DFT results

We ran GFN1-xTB (tight binding) on BeTe (P4₂/mnm) and found that its cell volume per atom is 22.6 Å3/atom.

We ran PBEsol on CdZn₂S₃ (Cc) (at 8 gigapascals) and found that its cell volume per atom is 19.1 Å3/atom.

When Ti3CN2 (Cm) is calculated with SOGGA11, the cell volume per atom is 10.2 Å3/atom.

We ran PET-OMAD-S (machine-learned potential) on K₄CdAsP (R3m) and found that its cell volume per atom is 36.2 Å3/atom.

When Ti₂CN (P6₃/mmc) is calculated with MACE-MPA-0 (machine-learned potential), the cell volume per atom is 10.0 Å3/atom.

When In₃Ga₂P₂Sb₃ (C2) (biaxially strained by +0.8% in the (010) plane) is calculated with MACE-MPA-0 (machine-learned potential), the cell volume per atom is 29.5 Å3/atom.

We ran MS1 on VMoSi2 (Pmm2) and found that its cell volume per atom is 13.8 Å3/atom.

We ran PBEsol on Hf₃Si (Pm-3m) and found that its cell volume per atom is 18.8 Å3/atom.

We ran PET-OMat-S (machine-learned potential) on GaB₂P₂Sb (P3m1) and found that its cell volume per atom is 16.9 Å3/atom.

We ran PBEsol+D3 on Mg4SeTe3 (Pm) and found that its cell volume per atom is 31.1 Å3/atom.

We ran r2SCAN on Ni₄Zn₃Al (I4/mmm) (at 2.5 gigapascals) and found that its cell volume per atom is 11.4 Å3/atom.

When Ga₃AsBi₂ (P3m1) is calculated with optPBE-vdW, the cell volume per atom is 30.6 Å3/atom.

When Ag₃VS₃Se (R3m) is calculated with HSE06, the cell volume per atom is 28.4 Å3/atom.

When Cu3BiSe4 (C2/m) is calculated with HISS, the cell volume per atom is 20.7 Å3/atom.

When NaLaTi₂O₆ (C2/m) is calculated with LDA, the cell volume per atom is 15.3 Å3/atom.

When ZrSiC₂ (R3m) is calculated with CHGNet 0.3.0 (machine-learned potential), the cell volume per atom is 13.2 Å3/atom.